formula, symmetry, system, theory, calculated band gap [eV]
CsAsH2, Cm, "(010) face, 8.9 Å slab", HSE06, 2.4